Computed values

When LaTlSSe (space group P-6m2) is calculated with SevenNet-l3i5 (machine-learned potential), the shear modulus (Hill average) is 15.00 GPa, the Young's modulus (Hill average) is 39.58 GPa, the elastic constant C11 is 65.04 GPa, the elastic constant C12 is 28.68 GPa, the elastic constant C13 is 23.84 GPa and the elastic constant C33 is 50.23 GPa. We ran HSE12s on SrLaCdIn (space group F-43m) and found that its density of states within about 0.2 eV of the Fermi level is 0.488 states/eV per atom and its mean Fermi velocity is 4.602 10⁵ m/s. When GeHfO3 (space group P2_1/m) is calculated with r²SCAN, the volume is 13.4 Å³/atom. We ran r2SCAN+D3(BJ) on YBO2S (space group Cmc2_1) and found that its computed band gap is 3.40 eV. We ran PET-MAD-S 1.6 (machine-learned potential) on TaVGe2Si2 (space group Amm2) and found that its lowest optical phonon at the zone centre (negative if imaginary) is 135.8 cm⁻¹. When CsNa2SbSeS3 (space group Cm) is calculated with evGW@r2SCAN, the computed band gap is 4.79 eV. We ran GGA-PBEsol on LaPtSb (space group P3m1) and found that its volume is 24.7 Å³/atom. When CaAgAsO4 (space group Cmcm) is calculated with r2SCAN+D3(BJ), the formation energy is -1.87 eV/atom.